When one impact of a neutral 35 eV Ar atom on clean β-Si3N4 (0001) surface after reconstruction (incidence ⊥ surface, N 1.78 Å off the incident axis at depth 0.8 Å, Si 0.46 Å off it at depth 1.9 Å, slab T = 0 K, depth from the top host atom (+ below, − above)) is calculated with r2SCAN molecular dynamics (remark: one trajectory, not a mean), the depth of the projectile (at 1 fs) is -2.12 Å, the depth of the projectile (at 6 fs) is -1.47 Å, the depth of the projectile (at 11 fs) is -0.82 Å, the depth of the projectile (at 16.2 fs) is -0.17 Å, the depth of the projectile (at 21.9 fs) is 0.46 Å and the depth of the projectile (at 24.9 fs) is 0.69 Å.